DFT results

PbCd5Se6 [C2/m]
functional: r2SCAN meta-GGA
average Cd-site bond length (6 nearest neighbors): 2.862 angstrom

CdTa2O6 [C2/m]
functional: r2SCAN meta-GGA
average Cd-site bond length (6 nearest neighbors): 2.340 angstrom